Crystal	Space group	Case	Method	Remark	Surface energy [J/m2]
Mg2PtPd3	Cmmm	(100) surface, 4.0 Å film	HSE06 hybrid DFT	doubtful: it includes the strain energy of another functional's geometry	1.51
orthorhombic MnBiS2Cl	Pnma, no. 62	(0 1 0) surface, 3.8 Å film	r2SCAN meta-GGA	not the ground state	0.28